Simulation summary

HSE06 (relaxed in HSE06) gives N occupying the oxygen site in underdense a-InGaZnO4 (ρ = 5.53 g cm⁻³) (O site originally coordinated by Ga (1.90 Å), two Zn (2.02 and 2.12 Å) and In (2.11 Å)) (remark: a learned potential made the glass; not checked against measurements, and a related check on crystals missed; one site in one model) a reaction energy of filling the O vacancy (negative if favourable) (from ½N2, charge 0 when empty and -1 when filled, Fermi level at the conduction band minimum) of 0.27 eV and a reaction energy of filling the O vacancy (negative if favourable) (from ½N2, charge +2 when empty and -1 when filled, Fermi level at the conduction band minimum) of 0.29 eV.